First-principles data

According to DFT (PBEsol), hexagonal LaZrNi₄Ga₂ in P-6m2 has a resistivity at 300 K of 35.0 μΩ cm.

At the vdW-DF3-opt1 level, BiSbSe2Te in Cm shows an energy of mixing from Sb2Se2Te and Bi2Se2Te in the R3m structure of 1.846 meV/atom.

At the PBEsol+SOC level, tetragonal LaPt₂Mg₂ in P4/mmm (remark: doubtful: it includes the strain energy of another functional's geometry) shows an energy of formation of -0.77 eV per atom.

At the DFT (PBEsol) level, monoclinic Y₂SeS₂ in C2/c shows a volume of 26.3 Å³ per atom.

According to r2SCAN meta-GGA, LaZrPd2 in P4/mmm has a volume of 21.6 Å³ per atom.

According to HSE06 hybrid DFT, SrCa2PbTeSe3 in Pm has an energy of formation of -1.71 eV per atom.

At the SevenNet-0 (machine-learned potential) level, ScInW2N6 in Pm (-3% biaxial strain in the (100) plane) shows an energy relative to the unstrained cell of 10.53 meV/atom and a mean in-plane stress, positive in tension of -3.963 GPa.

At the r2SCAN meta-GGA level, SrSiF6 in R-3 (on the lattice of CaSiF6) shows a mean distance to the nearest neighbour of 1.786 Å and a mean distance from the Sr site to its 6 nearest neighbours of 2.446 Å.

At the optB88-vdW level, tetragonal Pd₅AgSi in P4/mmm shows a volume of 15.8 Å³ per atom.

At the BEEF-vdW level, trigonal CaCu₂As₂ in P-3m1 shows a density of states within about 0.2 eV of the Fermi level of 0.663 states/eV per atom.

At the SevenNet-0 (machine-learned potential) level, tetragonal HfAlC₂ in P4/mmm shows an energy of formation of -0.14 eV per atom.

At the optB88-vdW level, Ga2Al3P3As2 in R3m (+1% biaxial strain in the (0001) plane) shows a calculated smallest direct gap of 1.288 eV.

At the r2SCAN meta-GGA level, CsH2As in C2 shows an energy of formation of -0.33 eV per atom.

According to DFT (PBEsol), hexagonal TaNi₅ in P-62m has a volume of 11.4 Å³ per atom.

At the DFT-LDA level, orthorhombic LaTi₂Pd₂ in Fmmm shows a density of states within about 0.4 eV of the Fermi level of 1.131 states/eV per atom.

According to MACE-MPA-0 (machine-learned potential), tetragonal NbIr₂Ga in I4/mmm (remark: without LO-TO splitting) has a top optical phonon of 209 cm⁻¹.